DFT results

Pd3Pt3Cu4 in P2/m, 1 + 1 superlattice
functional: rMS-RPBEl
D(E) averaged from about 0.4 eV below to about 0.4 eV above EF: 0.834 states/eV per atom

MnCrB2 in I-4m2, 1 + 1 superlattice
functional: optB88-vdW
D(E) averaged from about 0.4 eV below to about 0.4 eV above EF: 0.672 states/eV per atom
spin polarisation in the vicinity of the Fermi level: 14.13 %
maximum spin magnetic moment on a single atom: 1.544 μ_B

NiPdAl in P4/mbm, No. 127, 1 + 1 superlattice
functional: vdW-DF3-opt1
D(E) averaged from about 0.4 eV below to about 0.4 eV above EF: 0.540 states/eV per atom

RaN2 in C2/c
functional: mBEEF
D(E) averaged from about 0.4 eV below to about 0.4 eV above EF: 0.601 states/eV per atom

In₂Cu₅Ir₅ in P2/m, No. 10, 1 + 1 superlattice
functional: PBEsol
D(E) averaged from about 0.4 eV below to about 0.4 eV above EF: 1.087 states/eV per atom

Sc₄Mn₂Fe₂Si₃Ge in Pm, No. 6, 2 + 2 superlattice
functional: HSEsol
D(E) averaged from about 0.4 eV below to about 0.4 eV above EF: 0.335 states/eV per atom
spin polarisation in the vicinity of the Fermi level: -38.01 %
maximum spin magnetic moment on a single atom: 3.916 μ_B

Nb2Co2Ga in P4/mbm
functional: N12
D(E) averaged from about 0.4 eV below to about 0.4 eV above EF: 0.652 states/eV per atom

iron disilicide (FeSi₂) in P4/mmm, No. 123
functional: rMS-RPBEl
D(E) averaged from about 0.4 eV below to about 0.4 eV above EF: 0.370 states/eV per atom

Zr₂CN in Pmmn, No. 59, 2 + 2 superlattice
functional: r²SCAN
D(E) averaged from about 0.4 eV below to about 0.4 eV above EF: 0.217 states/eV per atom
Hill shear modulus: 182.8 GPa
Young's modulus E in the Hill approximation: 439.7 GPa
νH: 0.203
polycrystalline longitudinal sound velocity: 8.446 km/s
transverse sound velocity vt of the polycrystalline aggregate: 5.158 km/s

L12 TmAl₃
functional: PBEsol+SOC
D(E) averaged from about 0.4 eV below to about 0.4 eV above EF: 1.778 states/eV per atom
maximum spin magnetic moment on a single atom: 1.156 μ_B
maximum on-site orbital magnetic moment (absolute value): 2.034 μ_B

FePtAuCu in I-4m2
functional: MS1
D(E) averaged from about 0.4 eV below to about 0.4 eV above EF: 0.509 states/eV per atom
spin polarisation in the vicinity of the Fermi level: -55.48 %
maximum spin magnetic moment on a single atom: 3.299 μ_B

tungsten digermanide (WGe₂) in I4/mmm, No. 139
functional: r2SCAN-L
D(E) averaged from about 0.4 eV below to about 0.4 eV above EF: 0.263 states/eV per atom

Fe₆AlGa in Pmmm, No. 47, 3 + 3 superlattice
functional: PBEsol
D(E) averaged from about 0.4 eV below to about 0.4 eV above EF: 1.016 states/eV per atom
spin polarisation in the vicinity of the Fermi level: -21.32 %
maximum spin magnetic moment on a single atom: 2.413 μ_B

Ta₃Ti₃WIr₅ in Cmm2, No. 35, 1 + 1 superlattice
functional: HSE06
D(E) averaged from about 0.4 eV below to about 0.4 eV above EF: 0.410 states/eV per atom

Mg₄Co₂Zn₃Cd₃ in R-3m, No. 166, 1 + 1 superlattice
functional: HSE06
D(E) averaged from about 0.4 eV below to about 0.4 eV above EF: 0.237 states/eV per atom
spin polarisation in the vicinity of the Fermi level: -16.31 %
maximum spin magnetic moment on a single atom: 1.926 μ_B

Y₄Ru₂Zn₂BC in P4/mmm, No. 123, 1 + 1 superlattice
functional: LDA
D(E) averaged from about 0.4 eV below to about 0.4 eV above EF: 0.496 states/eV per atom